{"formula": "Al3Hf", "sg": "I4/mmm", "case": "free-standing 0.56 nm diameter [110] nanowire, D022 structure, 8 atoms per repeat, as Al6Hf2, 300 K, current along the wire", "xc": "DFT-r2SCAN", "remark": "not checked against measurements; partly reconstructed from the ideal cut; magnetic here, unlike the bulk, perhaps spuriously; functionals differ widely on its moments", "conductance in the ballistic limit [G₀]": 2.31, "ballistic conductance per unit cross-sectional area [×10¹⁵ S/m²]": 0.729, "(G_bal/A)/(G_bal/A)_bulk": 1.57, "σ/σ_bulk (same constant τ)": 1.76, "percentage of ballistic conductance carried by majority-spin electrons [%]": 78}
{"formula": "Ta2N", "sg": "P-3m1", "case": "free-standing 0.82 nm diameter [10-10] nanowire, 21 atoms per repeat, as Ta14N7, 300 K, current along the wire", "xc": "RPBE on rescaled r2SCAN geometries", "remark": "not checked against measurements; another spin state competes", "ballistic conductance at E − EF = -0.2 eV [G₀]": 0.940, "ballistic conductance at E − EF = -0.1 eV [G₀]": 1.69, "ballistic conductance at E − EF = +0.1 eV [G₀]": 2.14, "ballistic conductance at E − EF = +0.2 eV [G₀]": 1.72}